Simulation summary

crystal & space group & system & method & computed lowest direct band-gap energy E$_{dir}$ [eV] \\
\hline
HfZr$_3$Se$_8$ & R-3m, no. 166 & - & rVV10 & 0.224 \\
YLuO$_3$ & R3c, no. 161 & (11-20) surface, d$_{slab}$ = 8.5 Å & HSEsol & 4.640 \\